Simulation summary

Within DFT-LDA, Zr3SSe3Te2 in P3m1, no. 156 is found to have a V/N of 25 A^3/atom.

Within PET-MAD-S 1.6 (machine-learned potential), W7Ir in Pm-3, no. 200 is found to have an E_f of 0.0 eV per atom.